First-principles data

| Formula | Space group | Case | Method | N↑ − N↓ in the atom's Voronoi cell [electrons] | s-projected spin magnetization within the atom's PAW sphere [electrons] | p-projected spin magnetization within the atom's PAW sphere [electrons] | d contribution to the site's PAW-sphere spin magnetisation [electrons] |
|---|---|---|---|---|---|---|---|
| diamond cubic Si | Fd-3m | Ge on Si's site next to interstitial C, charge -1, spin 1/2, about Cs symmetry, nucleus: Si with 1 C at 1.80 Å, 2 Si at 2.32 Å and 1 Ge at 2.47 Å, 3.02 Å from the atom with the most spin | HSE | 0.016 | 0.007 | 0.004 | 0.001 |